At the r2SCAN meta-GGA level, Sc2O3 (space group P63cm) shows an E_form of -3.74 eV/atom. Measurements on Sc2O3 (Ia-3) find a formation enthalpy of -1906.7 kJ/mol (298 K).

According to r2SCAN meta-GGA, Sr₄CoPd₃ (space group #38) has a largest site-resolved magnetic moment of 1.91 Bohr magnetons, a saturation magnetisation μ_0M_s of 0.10 T, an abs(P(EF)) of 11 % and a min(E_non-FM) − EFM of 16 meV per magnetic atom.

According to r2SCAN meta-GGA, a (100)-oriented ZrRh₄Ir surface (space group #216) (remark: perhaps lowered by a distortion) has a surface formation energy of 1.80 J/m².

According to PBEsol+DMFT at 600 K, Ca₂FeMoO₆ (space group #2) (double counting: following, kelvin: 600) has a magnetic-ion share of the DOS at whichever edge of that gap has the smaller share of 0.00 %.

According to r2SCAN meta-GGA, Sc₅Ge₂ (space group #62) has a V/N of 21.9 Å³/atom.

According to HSEsol, Cs₂KNbSe₄ (space group #19) has a calculated direct band gap of 2.87 eV, a calculated band gap in the presence of spin-orbit coupling of 2.84 eV, a theoretical density of 4.08 g/cm3 and a signed distance to the hull of all other phases (positive above) of 4 meV atom⁻¹.

According to r2SCAN meta-GGA, Sc₂NbO₅ (space group #2) (remark: the magnetic order is undecided) has a largest site-resolved magnetic moment of 0.30 Bohr magnetons and a saturation magnetisation μ_0M_s of 0.04 T.

At the r2SCAN meta-GGA level, Ni3AlH (space group Pm-3m) shows a bulk modulus B of 206 GPa.

According to r2SCAN+rVV10, Mg₂Ti(CN₂)N₂ (space group #119) has an E_form of -1.05 eV/atom.

At the r2SCAN meta-GGA level, Hf₁₂Re₃Ir₄₉ (space group #139) shows a net magnetization of 0.00 μB/atom.

According to G0W0 with spin-orbit coupling, AsTeSe₂ (space group #1) has a calculated band-gap energy of 1.47 eV.

At the r2SCAN meta-GGA level, Th₂WSiN₆ (space group #148) shows a theoretical density of 10.97 g/cm3, a signed distance to the hull of all other phases (positive above) of 148 meV atom⁻¹ and a cohesive energy Ec of 6.65 eV/atom.

At the r2SCAN meta-GGA level, MnRu₃Si₆ (space group #116) shows an E_form of -0.45 eV/atom.

At the DFT (PBEsol) level, FeMo₄S₈ (space group #156) shows a calculated band-gap energy of 0.00 eV.

At the r2SCAN+U+rVV10 level, FeCl₂ (space group #122) shows a theoretical density of 2.79 g/cm3. In experiments on FeCl2 (CdCl2 type, R-3m), the density is 3.16 g/cm³ (artificial material).

At the r2SCAN+rVV10 level, Y₃GeTaCl₅ (space group #1) shows an E_form of -1.87 eV/atom.

At the r2SCAN+rVV10 level, NiIn₂Sb₃ (space group #108) shows a V/N of 24.4 Å³/atom.

At the r2SCAN meta-GGA level, FeGeTe (space group #12) shows a largest site-resolved magnetic moment of 3.26 Bohr magnetons, a saturation magnetisation μ_0M_s of 0.00 T, an abs(P(EF)) of 0.00 % and a min(E_non-FM) − EFM of -213 meV per magnetic atom.

At the r2SCAN meta-GGA level, Zr₉C (space group #12) shows a theoretical density of 6.45 g/cm3, a signed distance to the hull of all other phases (positive above) of 27 meV atom⁻¹, a cohesive energy Ec of 6.08 eV/atom and a DOS(EF) of 0.71 per eV per atom.

At the r2SCAN meta-GGA level, Mn₈CuAl₃B₈ (space group #10) shows a rigidity modulus of 133 GPa and a Young modulus of 306 GPa.

According to r2SCAN meta-GGA, ZrTcO4 (space group I-4m2) has a largest site-resolved magnetic moment of 1.65 Bohr magnetons, a saturation magnetisation μ_0M_s of 0.00 T and a min(E_non-FM) − EFM of -59 meV per magnetic atom.

At the r2SCAN meta-GGA level, Fe₂Ru₃Ga (space group #164) shows a V/N of 13.2 Å³/atom.

At the r2SCAN meta-GGA level, NiCoSe₄ (space group #10) shows a net magnetization of 0.17 μB/atom.

At the r2SCAN+U level, Fe₃MoO₆ (space group #146) shows an energy gain of the lowest magnetic state found (collinear or noncollinear) over the trial's own order of 0.0 meV per magnetic atom, an energy gain of noncollinear order at fixed geometry of 0.0 meV per magnetic atom, a noncollinear stabilization energy relative to the most stable collinear configuration of 0.0 meV per magnetic atom, an E(lowest coplanar or collinear) − E(noncoplanar) of 0.0 meV per magnetic atom, an energy gain of the most stable spin configuration, collinear or otherwise, over ferromagnetic alignment of 258 meV per magnetic atom and a magnetization allowing for noncollinear spins of 0.22 T.